Simulation summary

| compound | symmetry | case | theory | remark | result |
|---|---|---|---|---|---|
| the aqueous cleavage of the Hf-O bond of Hf(OH)3-OHf(OH)3 (a cluster model of HfO2) by H3PO4 | - | 1 further explicit water, etchant at 1 mol/L, an alternative to the lowest path found, a path on which the metal first binds the new group | LC-ωPBE-D3(BJ)/SMD//B3LYP-D4 | this method missed its lab check; the metal has fewer neighbors than in many solids, so may react far more easily than its film; the metal may hold too few waters; ωB97M-V's barriers on metals are below measured ones; forms with a further bridge, which can be much lower, were left out | Gibbs free energy barrier at 25 °C (largest rise from the reactants or any preceding minimum) 54.9 kJ mol⁻¹ |
| CH3OH* → CH3O* + H* step on rhodium(111) carrying 2.5 preadsorbed N,N'-dimethylacetamidinate (Me-amd) ligands per nm² | - | 1.57 nm² cell, Me-amd: N,N'-dimethylacetamidinate | optB88-vdW//rev-vdW-DF2 | not checked against measurements | reaction energy with each species adsorbed separately 0.05 eV |
| hafnon (HfSiO4) | - | yttrium–nitrogen complex (Y(Hf)–N(O)), charge 0, spin 1, about Cs symmetry, nucleus: O with 1 Si at 1.58 Å, 1 Hf at 2.13 Å and 1 Y at 2.38 Å, 2.61 Å from the atom with the most spin | DD-PBE0 on HSE06 geometries | - | isotropic hyperfine interaction with the oxygen-17 nucleus -2.95 MHz; axial component of the ¹⁷O hyperfine tensor, (A∥ − A_iso)/2 -2.66 MHz; ¹⁷O quadrupole coupling constant -3.16 MHz; spin-up minus spin-down electron count in the atom's Voronoi cell 0.040 electrons |
| clean Si(100)-p(2×2) with buckled dimers | - | adsorbed product of the step MgCp2 → Mg(C5H5)* + C5H5*, at a coverage of 0.85/nm² | r2SCAN on r2SCAN+rVV10 geometries | the product may have lower forms | vacuum level with the adsorbate relative to that of the adsorbate-free surface -0.51 eV |
| m-ZrO2 | - | magnesium–chlorine complex (Mg(Zr)–Cl(O)), charge -2, spin 1/2, on the O site with 3 Zr at a mean 2.09 Å, about C1 symmetry, nucleus: Zr with 7 O at 2.04 to 2.30 Å, 5.63 Å from the atom with the most spin | HSE06 | hardly checked against measurements for such a metal; much of the isotropic part may be the PAW potential's error; the isotropic part is numerically unsure by about 3 MHz; the orbital term is left out, and may be large; the isotropic part lacks core polarization | smallest-magnitude principal value of the ⁹¹Zr hyperfine tensor -5.54 MHz; A(⁹¹Zr) principal value (middle in magnitude) -6.50 MHz; A(⁹¹Zr) principal value (largest in magnitude) -6.85 MHz |
| reaction of WBr5 with CH3SH to form W(CH3S)Br4 and HBr in the gas phase | - | - | ωB97X-D3(BJ) | - | ΔSr(T = 298 K, P = 1 bar) -23.4 J/(mol K); zero-point energy correction to the reaction enthalpy -3.5 kJ mol⁻¹ |
| HfZrO4 | Pc | C on O's site next to Ti on Hf's site, polar orthorhombic phase, Hf and Zr in alternate (001) planes, charge +1, spin 1/2, on the O site with 2 Hf and 1 Zr at a mean 2.11 Å, about C1 symmetry, nucleus: O with 1 Ti at 1.96 Å, 2 Zr at 2.14 to 2.28 Å and 1 Hf at 2.26 Å, 2.65 Å from the atom with the most spin | r2SCAN on HSE06 geometries | this charge is never the stable one; in a test radical the isotropic part was over 25% off the all-electron value | isotropic hyperfine interaction with the oxygen-17 nucleus -12.3 MHz; axial component of the ¹⁷O hyperfine tensor, (A∥ − A_iso)/2 -4.10 MHz |
| amorphous Si2N2O functionalized with 1.7 NH2, 3.4 OH and 3.4 NH nm⁻², plus 6.8 adsorbed HCl nm⁻² | - | removal of one surface atom as NH3(g), 1.18 nm² surface cell | r2SCAN+rVV10 | not checked against measurements; a rebuilt layer, which a real surface needn't reach; an upper bound; one patch of a glass that a learned potential made; the starting surface has a lower form | removal energy at the easiest site found, with any ligands taken from the surface 1.65 eV |
| gas-phase metathesis reaction Ti(N(CH3)2)4 + SiH(CH3)3 ⟶ TiH(N(CH3)2)3 + Si(CH3)3(N(CH3)2) | - | - | transition-state theory with Eckart tunneling on r2SCAN-D4//ωB97X-D3(BJ) | not checked against measurements; a lower saddle may exist | log10 of the high-pressure-limit rate constant (cm³ molecule⁻¹ s⁻¹) at 100 °C -27.6; log10 of the high-pressure-limit rate constant (cm³ molecule⁻¹ s⁻¹) at 200 °C -25.3; log10 of the high-pressure-limit rate constant (cm³ molecule⁻¹ s⁻¹) at 300 °C -23.8; log10 of the high-pressure-limit rate constant (cm³ molecule⁻¹ s⁻¹) at 400 °C -22.7 |
| aminated monoclinic HfO2(001), with 3.8 bridging NH2 and 3.8 bridging OH per nm², then modified (added HCl: 1.9 per nm²) | - | recoil ejection of HfCl from the surface, kick along the outward normal to the group HfCl as a whole with ligands that it shared with its neighbours, which has 6 Hf-O and 1 Cl-Hf bonds to the surface and whose Hf lies 3.18 Å below the highest atom, 1.06 nm² cell at 0 K, one trajectory after a recoil of 25.11 eV, the departing fragment being the kicked atoms with any ligands that hung on them, less any that have broken away | r2SCAN molecular dynamics | may be off, as the trajectory didn't conserve energy well | E_kin,n of the outgoing fragment at 11.8 fs 22.51 eV; E_kin,n of the outgoing fragment at 22.3 fs 19.24 eV; E_kin,n of the outgoing fragment at 35.8 fs 15.87 eV; E_kin,n of the outgoing fragment at 49.3 fs 12.77 eV; E_kin,n of the outgoing fragment at 64.3 fs 9.92 eV; E_kin,n of the outgoing fragment at 82.3 fs 7.12 eV |
| cubic InP | F-43m, no. 216 | gold incorporated on the indium sublattice (Au(In)), global-minimum configuration found for each charge state | HSE06 | - | change in charged-state formation energy at EF = VBM, q = -2, hydrostatic ΔV/V = -1.5% -42 meV; change in charged-state formation energy at EF = VBM, q = -2, hydrostatic ΔV/V = +1.5% 38 meV; change in defect formation energy at -2% biaxial strain in the (001) plane, most favorable orientation, charge state -2, Fermi level at the VBM -208 meV; change in defect formation energy at +2% biaxial strain in the (001) plane, most favorable orientation, charge state -2, Fermi level at the VBM -214 meV; formation enthalpy change of the defect in charge state -2 with uniaxial loading along [110] to -1% strain, preferred orientation, Fermi energy at the valence-band edge -116 meV; formation enthalpy change of the defect in charge state -2 with uniaxial loading along [110] to +1% strain, preferred orientation, Fermi energy at the valence-band edge -54 meV |
| TiN(100) (clean surface) | - | surface Ti atom (bonded to 5 N, and to Al of the adsorbate; 0.1 Å below the adsorbate-free surface's top heavy atom) beside the adsorbed product of the step AlEt3 → AlEt2* + Et*, at a coverage of 0.86/nm² | r2SCAN+rVV10 | the product may have lower forms | Ti-N bond length (min) 2.03 Å; Ti-N bond length (max) 2.24 Å; titanium–aluminum bond distance to the adsorbate 2.70 Å |
| zinc blende CdTe | - | titanium incorporated on the cadmium sublattice (Ti(Cd)), N↑ − N↓ equivalent to 1 μB at q = +1 and 2 μB at q = 0 | r2SCAN | such barriers missed their lab check, and real ones can be far lower | classical electron-capture energy barrier from the crossing of the configuration-coordinate curves, initial charge +1 0.11 eV; Marcus electron-capture barrier, q = +1 0.10 eV; Marcus activation energy for hole capture by the defect in charge state 0 0.26 eV |
| reaction Ru(chd)(CO)3* → Ru(cyclo[CH2CHCHCHCHCH])(CO)3* + H* on Ru/Si-terminated CsCl-type RuSi(110) | - | chd: 1,3-cyclohexadiene | RPBE//rev-vdW-DF2 | the barrier may be too low, as DFT didn't follow the whole path; the barrier may be far too high, as the path may not begin at the reactant's lowest pose; the reactant is unbound in this method, so this means little | forward barrier Ea,fwd, referenced to the adsorbed reactant 1.27 eV |
| tetragonal Ta4N5 | I4/m, no. 87 | platinum in an interstitial position (Pt(i)) | r2SCAN | not checked against measurements | solution energy of Pt relative to bulk Pt 4.63 eV |
| hydroxylated α-Al2O3(0001) slab bearing 15.3 bridging OH per square nanometer of surface | - | band of the O-H stretch of weakly hydrogen-bonded OH bonded to two Al (the 2nd highest in wavenumber of 3 such; 2 modes per cell) at the reacting site after the step Ru(dmbd)(CO)3 → Ru(dmbd)(CO)2* + CO (dmbd = 2,3-dimethylbutadiene), cell area 1.4 nm² | PBEsol | the product may have lower forms | average length of the stretching bonds 0.974 Å |